We ran RPBE on S diffusion in bulk hcp Ru (remark: the same calculation in r2SCAN missed its lab check) and found that its Em of the S–vacancy complex on Ru sites is 1.50 eV and its migration barrier of the S interstitial or interstitialcy is 0.86 eV.